Calculated properties

We ran GFN1-xTB (tight binding) on rhombohedral Mo2Si5C7 in R3m and found that its N(E) within ~0.4 eV of E_F is 0.291 states/eV per atom.
When a (010) slab of monoclinic ordered Mg0.4Zn0.6S0.2Se0.8 in Cm (6.0 Å film) is calculated with HSEsol, the CBM depth below vacuum is 3.25 eV.
When hexagonal CeAgPb in P63mc is calculated with PBEsol, the magnetization M is 0.33 μ_B/atom.
When triclinic TaW5Mo3 in P-1 is calculated with r²SCAN+SOC, the N(E) within ~0.4 eV of E_F is 0.404 states/eV per atom.
When a (10-10) slab of hexagonal La6IrSn2 in P-62m (22.0 Å film) is calculated with vdW-DF-cx, the N(E) within ~0.2 eV of E_F is 1.091 states/eV per atom.
When a nanosheet of orthorhombic ZrSnS3Se in Pmn21 (5 layers) is calculated with r²SCAN+D3(BJ)-ATM (remark: doubtful), the ionization potential (IP) is 6.52 eV.
We ran HSE06 on substitutional tantalum on the calcium site in K2NiF4-type Ca2SiO4 in I4/mmm (1 in 10) and found that its computed max. energy gap near E_F is 3.310 eV, its computed ε(lowest unoccupied) − ε(highest occupied) is 1.924 eV and its total spin magnetic moment of the cell is 3 μ_B.
When tetragonal Ca4Zn2N2BiSb in I4/mmm is calculated with TM, the N(E) within ~0.4 eV of E_F is 0.123 states/eV per atom and the excess enthalpy over a mechanical mixture of P4/mmm Ca2ZnNSb and P4/mmm Ca2ZnNBi is 0.793 meV per atom.